DFT results

compound	system	method	remark	quadrupole coupling C_Q of ¹⁷O [MHz]
a-InGaZnO4 cooled at a rate of 3 × 10¹² K/s	O atom (bonded to 1 Ga and 3 Zn at 1.84 to 2.10 Å), non-defective cell, melt-quench realization 3	HSE06 on r2SCAN geometries	such values missed their lab check; a learned potential made the glass	-3.02
amorphous In-Ga-Zn-O (In:Ga:Zn = 1:3:6)	O atom (bonded to 1 In and 2 Zn at 1.91 to 2.07 Å), non-defective cell, melt-quench realization 4	LAK on r2SCAN geometries	such values missed their lab check; a learned potential made the glass	4.38